First-principles data

- Na4Lu4Se5S3 (space group Cm): PBEsol effective mass of electrons 0.46 m_0
- scandium titanium oxide (ScTiO) (space group P4/nmm), (110) face, 6.6 Å thin film: HSE06 DOS within ~0.2 eV of EF 0.511 states/eV per atom